compound  symmetry  method  unit cell dimension a [Å]  c-axis length [Å]  density ρ [g/cm3]  average nearest-neighbour interatomic distance [Å]  avg. distance from Ge to its 13 NNs [Å]
Ga3 Ge1 Pd4  R3  r2SCAN  6.983  8.489  9.831  2.546  2.836